r2SCAN+rVV10 gives the etch step (*O)Si(OH)3 + H2O(g) → *OH + Si(OH)4(g) (H2O breaking the last Si-O back bond; once the site has reacted with 2 H2O) on amorphous Si$_2$N$_2$O surface with 1.7 NH$_2$/nm², 3.4 OH/nm² and 3.4 NH/nm² (four-coordinate Si site, Si-O = 1.62/1.62/1.63/1.63 Å in the initial state, 1.62 Å bond dissociates, 1.18 nm² periodic cell) (remark: its edge-sharing tetrahedra may be unusually reactive; one patch of a glass that a learned potential made; one site of one small amorphous model; the surface is metastable, as it has a lower form) a d(O–H) of the new bond in the product of 0.96 Å.